- monoclinic Hf3SnSe6Te2 in P2/m, monoclinic: rVV10 bulk modulus B 31 GPa
- tetragonal In4GaAl3P8 in I-4m2, tetragonal: PET-MAD-S 1.6+D3(BJ) (machine-learned potential) bulk modulus B 74 GPa
- tetragonal Na2Mg2PSb in P4mm, tetragonal: PBEsol bulk modulus B 33 GPa
- rhombohedral NaB2NbO6 in R-3, rhombohedral: N12 bulk modulus B 58 GPa
- rhombohedral MgLu2HfO6 in R3, rhombohedral: PBEsol bulk modulus B 148 GPa
- V2Cu3Pd3 in C222: PBEsol (remark: not the ground state) bulk modulus B 197 GPa
- monoclinic GaY2BP4 in Pm, monoclinic: PBEsol bulk modulus B 83 GPa
- CaAgSeI in R-3m: rVV10 bulk modulus B 28 GPa
- tetragonal Ba2Ca2SbTe2Cl in I4/mmm, tetragonal: PBEsol bulk modulus B 30 GPa
- trigonal KCdBiCl6 in P312, trigonal: PET-OMAD-S (machine-learned potential) bulk modulus B 14 GPa
- orthorhombic Y2Na2S2TeSe in Amm2, orthorhombic: PBEsol bulk modulus B 55 GPa
- tetragonal TaAgCu2 in P4/mmm, tetragonal: PBEsol bulk modulus B 162 GPa